Simulation summary

formula & symmetry & system & functional & result \\
\hline
TaNbAg2 & P4/mmm & - & DFT-PBEsol & density 12.06 g/cm³; mean distance to the nearest neighbour 2.770 Å; lattice constant a 2.770 Å; lattice constant c 8.786 Å; mean distance from the Ag site to its 13 nearest neighbours 2.965 Å \\
InAl2As2Sb & I-4m2 & - & DFT-PBE & hole mass (harmonic mean over directions) 0.114 m_e \\
MoWC2 & Pmm2 & periodic 1/1 multilayer & DFT-r2SCAN & volume 10.4 Å³/atom \\
Sn3Si5 & P-4m2 & - & GFN1-xTB (tight binding) & lowest optical phonon at the zone centre (negative if imaginary) 22.92 cm⁻¹ \\